| Crystal | System | Method | Remark | Mean optical permittivity |
|---|---|---|---|---|
| HfO$_2$:Al,Ta (3.12 and 3.12 cat%, respectively) in the monoclinic P21/c phase | no applied stress, one SQS realization with cell contents Hf$_{30}$AlTaO$_{64}$ | r2SCAN+rVV10 | not checked against measurements | 4.58 |
| tetragonal (P42/nmc) ZrO2 with Er on 6.25% of the cation sites and compensating vacancies on 1.56% of the O sites | clamped to the polar phase's (111) plane at +2% biaxial strain, in its own lowest orientation, one quasi-random Zr30Er2O63 cell | r2SCAN+rVV10 | not checked against measurements; the tetragonal cell is distorted, and is tetragonal only on average | 4.97 |
| tetragonal (P42/nmc) HfO$_2$ doped with W on 6.25% of the cation sites and charge-compensating vacancies on 3.12% of the cation sites | no applied stress, one SQS realization with cell contents Hf$_{29}$W$_2$O$_{64}$ | DFT (PBEsol) | not checked against measurements; the tetragonal cell is distorted, and is tetragonal only on average; the cell is held, and may deform if free | 5.18 |
| monoclinic (P21/c) HfO2 with Gd on 12.5% of the cation sites, Ce on 6.25% of the cation sites and compensating vacancies on 3.12% of the O sites | stress-free, one quasi-random Hf26Gd4Ce2O62 cell | r2SCAN+rVV10 | not checked against measurements | 4.59 |
| charge-compensated Ba-doped tetragonal Hf$_{0.5}$Zr$_{0.5}$O$_2$ (P42/nmc) with Ba on 3.12% of cation sites and vacancies on 1.56% of O sites | epitaxial constraint: polar phase (001), biaxial strain -1%, orientation of lowest energy for this phase, 1 SQS, Zr$_{16}$Hf$_{15}$BaO$_{63}$ | r2SCAN+rVV10 | not checked against measurements; the tetragonal cell is distorted, and is tetragonal only on average | 4.90 |
| polar o-Hf$_{0.75}$Zr$_{0.25}$O$_2$ with 6.25% of the cations replaced by Ga and 1.56% of the O sites left vacant as compensation | no applied stress, one SQS realization with cell contents Hf$_{23}$Zr$_7$Ga$_2$O$_{63}$ | HSE06 hybrid DFT | not checked against measurements | 4.42 |
| tetragonal (P42/nmc) ZrO2 with Zn on 3.12% of the cation sites and W on 3.12% of the cation sites | stress-free, one quasi-random Zr30ZnWO64 cell | DFT (PBEsol) | not checked against measurements | 5.58 |
| monoclinic (P21/c) Hf0.5Zr0.5O2 with Mg on 3.12% of the cation sites and W on 3.12% of the cation sites | stress-free, one quasi-random Hf15Zr15MgWO64 cell | r2SCAN+rVV10 | not checked against measurements | 4.78 |
| HfO$_2$:Ca,Mo (6.25 and 6.25 cat%, respectively) in the monoclinic P21/c phase | no applied stress, one SQS realization with cell contents Hf$_{28}$Ca$_2$Mo$_2$O$_{64}$ | DFT-LDA | not checked against measurements | 5.28 |
| polar orthorhombic (Pca21) HfO2 with Al on 12.5% of the cation sites and F on 6.25% of the anion sites | stress-free, one quasi-random Hf28Al4O60F4 cell | DFT-LDA | not checked against measurements; a more distorted form of the stress-free polar phase is lower | 4.84 |
| Ti-doped t-Hf$_{0.5}$Zr$_{0.5}$O$_2$ (P42/nmc, 6.25% Ti on cation sites) | epitaxial constraint: polar phase (111), biaxial strain -2%, orientation of lowest energy for this phase, 1 SQS, Hf$_{15}$Zr$_{15}$Ti$_2$O$_{64}$ | r2SCAN meta-GGA | not checked against measurements; the tetragonal cell is distorted, and is tetragonal only on average | 4.86 |
| polar orthorhombic (Pca21) Hf$_{0.5}$Zr$_{0.5}$O$_2$ with Sn on 18.8% of the cation sites | no applied stress, one SQS realization with cell contents Hf$_{13}$Zr$_{13}$Sn$_6$O$_{64}$ | HSE06 hybrid DFT | not checked against measurements | 4.44 |
| vacancy-compensated La-doped ZrO$_2$ (monoclinic, P21/c) with 18.8% La on cation sites and 4.69% vacancies on O sites | no applied stress, one SQS realization with cell contents Zr$_{26}$La$_6$O$_{61}$ | DFT-LDA | not checked against measurements | 5.12 |
| Si-doped t-HfO$_2$ (P42/nmc, 12.5% Si on cation sites) | no applied stress, one SQS realization with cell contents Hf$_{28}$Si$_4$O$_{64}$ | DFT-LDA | not checked against measurements; the tetragonal cell is distorted, and is tetragonal only on average; the cell is held, and may deform if free | 4.95 |
| tetragonal (P42/nmc) ZrO2 | clamped to the polar phase's (011) plane at +3% biaxial strain, in its own lowest orientation | DFT (PBEsol) | not checked against measurements; the tetragonal cell is distorted, and is tetragonal only on average | 5.44 |
| charge-compensated Lu-doped tetragonal HfO$_2$ (P42/nmc) with Lu on 18.8% of cation sites and vacancies on 4.69% of O sites | no applied stress, one SQS realization with cell contents Hf$_{26}$Lu$_6$O$_{61}$ | DFT-LDA | not checked against measurements; the tetragonal cell is distorted, and is tetragonal only on average; nearer to cubic than to tetragonal | 5.02 |
| vacancy-compensated Y-doped Hf$_{0.25}$Zr$_{0.75}$O$_2$ (monoclinic, P21/c) with 12.5% Y on cation sites and 3.12% vacancies on O sites | no applied stress, one SQS realization with cell contents Zr$_{21}$Hf$_7$Y$_4$O$_{62}$ | r2SCAN meta-GGA | not checked against measurements | 4.61 |
| (La,Ge):ZrO$_2$, tetragonal P42/nmc, 6.25% La plus 3.12% Ge cation-site substitution with compensating vacancies on 1.56% of O sites | no applied stress, one SQS realization with cell contents Zr$_{29}$La$_2$GeO$_{63}$ | r2SCAN+rVV10 | not checked against measurements | 5.01 |
| charge-compensated Al-doped tetragonal ZrO$_2$ (P42/nmc) with Al on 6.25% of cation sites and vacancies on 1.56% of O sites | no applied stress, one SQS realization with cell contents Zr$_{30}$Al$_2$O$_{63}$ | DFT-LDA | not checked against measurements | 5.45 |
| charge-compensated Lu-doped tetragonal Hf$_{0.5}$Zr$_{0.5}$O$_2$ (P42/nmc) with Lu on 12.5% of cation sites and vacancies on 3.12% of O sites | no applied stress, one SQS realization with cell contents Hf$_{14}$Zr$_{14}$Lu$_4$O$_{62}$ | r2SCAN+rVV10 | not checked against measurements | 4.82 |
| polar o-ZrO$_2$ with 12.5% of the cations replaced by Nd and 3.12% of the O sites left vacant as compensation | no applied stress, one SQS realization with cell contents Zr$_{28}$Nd$_4$O$_{62}$ | HSE06 hybrid DFT | not checked against measurements; the polar phase is strongly distorted | 4.57 |
| charge-compensated Y-doped tetragonal HfO$_2$ (P42/nmc) with Y on 6.25% of cation sites and vacancies on 1.56% of O sites | epitaxial constraint: polar phase (111), biaxial strain 0%, orientation of lowest energy for this phase, 1 SQS, Hf$_{30}$Y$_2$O$_{63}$ | DFT-LDA | not checked against measurements | 5.13 |
| polar o-Hf$_{0.5}$Zr$_{0.5}$O$_2$ with 18.8% of the cations replaced by Eu and 4.69% of the O sites left vacant as compensation | no applied stress, one SQS realization with cell contents Hf$_{13}$Zr$_{13}$Eu$_6$O$_{61}$ | HSE06 hybrid DFT | not checked against measurements; the polar phase is strongly distorted; a more distorted form of the stress-free polar phase is lower | 4.38 |
| monoclinic (P21/c) Hf0.5Zr0.5O2 with La on 6.25% of the cation sites and compensating vacancies on 1.56% of the O sites | stress-free, one quasi-random Hf15Zr15La2O63 cell | HSE06 hybrid DFT | not checked against measurements | 4.36 |